Computed values

## Au at the Mo(110)/TiN(111) coincidence interface with N-terminated TiN, substituting on the most compressed Mo site, one solute atom per 0.98 nm², matched at 14:13 surface cells, rotated by 0.8°, TiN strained by 0.2% and -2.7%
r²SCAN results
remark: not checked against measurements; an idealized interface, with no sites tried inside the TiN
segregation energy relative to a substitutional site in bulk Mo (negative = favorable segregation): 1.03 eV

## Rh impurity in the bcc-Mo Σ3(110) twist GB, one solute atom per 0.84 nm²
r²SCAN results
remark: this method missed its lab check
minimum segregation energy over all sites, relative to a substitutional site in bulk Mo (negative if bound): -0.51 eV

## indium at the coincidence-lattice interface of molybdenum (110) with the oxygen-terminated (0001) face of α-quartz SiO2, substituting on the most open Mo site, one solute atom per 1.19 nm², matched at 17:6 surface cells, rotated by 4.7°, SiO2 strained by -0.9% and -4.3%
r²SCAN results
remark: not checked against measurements; an idealized interface, with no sites tried inside the SiO2; the partner has distorted
segregation energy relative to a substitutional site in bulk Mo (negative = favorable segregation): -0.41 eV

## niobium segregated at the Mo(110)∥Ti(0001) coincidence interface, one solute atom per 1.05 nm², matched at 15:14 surface cells, rotated by 0.4°, Ti strained by 1.4% and -0.6%
GGA-PBEsol results
remark: not checked against measurements; an idealized interface, with no sites tried inside the Ti; the partner has distorted; may depend strongly on the coverage
minimum segregation energy over all sites, relative to a substitutional site in bulk Mo (negative if bound): -0.36 eV

## Pt at the Mo/β-Si3N4 coincidence phase boundary, (110) plane of Mo against (0001) plane of β-Si3N4, substituting for Mo 1.2 Å from the interface plane, one solute atom per 1.05 nm², matched at 15:2 surface cells, rotated by 19.5°, Si3N4 strained by 3.6% and 1.5%
r²SCAN results
remark: not checked against measurements; an idealized interface, with no sites tried inside the Si3N4
segregation energy relative to a substitutional site in bulk Mo (negative = favorable segregation): -1.98 eV

## indium segregated at the Mo(110)∥Ru(0001) coincidence interface, one solute atom per 1.05 nm², matched at 15:16 surface cells, rotated by 24.7°, Ru strained by 3% and 0.9%
RPBE results
remark: not checked against measurements; an idealized interface, with no sites tried inside the Ru
minimum segregation energy over all sites, relative to a substitutional site in bulk Mo (negative if bound): -0.47 eV

## interfacial Ru in Mo(110)/bcc Ta(110) matched in a coincidence cell, substituting on the most open Mo site, one solute atom per 0.63 nm², matched at 9:8 surface cells, rotated by 19.5°, Ta strained by 1.1% and 1.1%
r²SCAN results
remark: not checked against measurements; an idealized interface, with no sites tried inside the Ta; an atom of the conductor has entered the other material
segregation energy relative to a substitutional site in bulk Mo (negative = favorable segregation): -1.31 eV

## Ru at the Mo/TaN coincidence phase boundary, (110) plane of Mo against the N-terminated (0001) plane of WC-type TaN, substituting on the most open Mo site, one solute atom per 1.05 nm², matched at 15:14 surface cells, rotated by 0.4°, TaN strained by 1.4% and -0.7%
r²SCAN results
remark: not checked against measurements; an idealized interface, with no sites tried inside the TaN
segregation energy relative to a substitutional site in bulk Mo (negative = favorable segregation): -0.36 eV